DFT results

We ran r²SCAN on a (11-22)-oriented surface of Mo3Sc in P3m1 and found that its γ_surf is 2.38 J m⁻².
We ran r²SCAN on Sr7Mg5Si8O28 in P1 and found that its formation energy is -3.20 eV atom⁻¹.
We ran r²SCAN on Heusler MgNi2In in Fm-3m and found that its energy relative to the most stable decomposition products is 16 meV/atom and its Fermi-level density of states is 0.57 per eV per atom.
When Na2Si25C24H15I in P1 is calculated with HSE06, the theoretical band gap Eg is 3.22 eV.